Computed values

formula & symmetry & case & expt. & method & remark & surface energy [J/m²] \\
\hline
(110) YScN$_2$ surface & P4/mmm & d$_{slab}$ = 4.7 Å & - & DFT (PBE) & doubtful: it includes the strain energy of another functional's geometry & 0.86 \\
AuIn2Sn2 & Fmm2 & (010) surface, 7.3 Å film & - & DFT (PBEsol) & - & 0.48 \\
(11$\bar{2}$0) ZrBeSi surface & P6$_3$/mmc & d$_{slab}$ = 5.6 Å & - & DFT (PBE) & - & 2.29 \\
(010) MoMn surface & Cmmm & d$_{slab}$ = 12.7 Å & - & MACE-MPA-0 (machine-learned potential) & - & 2.58 \\
KCo2SbAs & I4mm & (100) surface, 7.6 Å film & - & DFT (PBEsol) & - & 0.99 \\
(110) RuCoAl$_2$ surface & P4/mmm & d$_{slab}$ = 6.2 Å & - & LDA (VWN) & doubtful: it includes the strain energy of another functional's geometry & 2.61 \\
(11$\bar{2}$0) ScInGaN$_3$ surface & P3m1 & d$_{slab}$ = 7.9 Å & - & RPBE & doubtful: it includes the strain energy of another functional's geometry & 1.69 \\
Zn2As3I & C2/c & (001) surface, 3.9 Å film & - & DFT (PBE) & - & 0.27 \\
(001) cubic KBH$_4$ surface & F$\bar{4}$3m & d$_{slab}$ = 10.0 Å & - & MACE-MPA-0 (machine-learned potential) & - & 0.19 \\
TiSiO4 & I41md & (110) surface, 8.8 Å film & - & RPBE & doubtful: it includes the strain energy of another functional's geometry & 0.23 \\
(001) alpha-cristobalite SiO$_2$ surface & - & d$_{slab}$ = 8.8 Å & SiO2 (phase not stated): mean surface energy 0.287 J/m² (surface free energy in vacuo) & PBE+rVV10L & doubtful: it includes the strain energy of another functional's geometry & 2.05 \\
Sn3C2Ge & P3m1 & (11-20) surface, 5.7 Å film & - & DFT (PBEsol) & - & 0.51 \\
(001) MnFe$_2$Ni$_3$ surface & P2/m & d$_{slab}$ = 6.1 Å & - & DFT (PBEsol) & - & 2.53 \\
(11$\bar{2}$0) MgZn$_4$S$_5$ surface & R3m & d$_{slab}$ = 7.8 Å & - & PET-OMat-S (machine-learned potential) & - & 0.41 \\
B2 TiRu & Pm-3m & (110) surface, 10.8 Å film & - & PET-MAD-S 1.6 (machine-learned potential) & - & 2.79 \\
(010) W$_2$Si$_3$Ge surface & Amm2 & d$_{slab}$ = 6.9 Å & - & DFT-LDA & doubtful: it includes the strain energy of another functional's geometry & 2.44 \\
(100) YNbO$_4$ surface & P2$_1$ & d$_{slab}$ = 10.2 Å & - & DFT (PBEsol) & - & 1.05 \\
Be2MnCo & Fm-3m & (110) surface, 7.4 Å film & - & DFT (PBE) & doubtful: it includes the strain energy of another functional's geometry & 2.71 \\
(001) MoCo$_2$B$_4$ surface & Immm & d$_{slab}$ = 6.2 Å & - & DFT (PBE) & - & 2.40 \\
zinc-blende AlAs & F-43m & (110) surface, 6.1 Å film & - & DFT (PBE) & - & 0.76 \\
(100) Hf$_3$Ge$_2$ surface & P4/mbm & d$_{slab}$ = 10.6 Å & - & rVV10 & doubtful: it includes the strain energy of another functional's geometry & 2.22 \\
(11$\bar{2}$0) O3-NaCoO$_2$ surface & - & d$_{slab}$ = 8.7 Å & - & r2SCAN+rVV10 & - & 2.27 \\
(010) Al$_2$PAs surface & Cm & d$_{slab}$ = 17.9 Å & - & DFT (PBEsol) & doubtful: it includes the strain energy of another functional's geometry & 0.90 \\
(111) Cu surface & - & d$_{slab}$ = 10.3 Å & Cu (Fm-3m): mean surface energy 1.73 J/m² & PW91 & doubtful: it includes the strain energy of another functional's geometry & 1.29 \\